[DFT-r2SCAN] Ti3Co2Ir (P4/mmm): theoretical Eg (with SOC) = 0.00 eV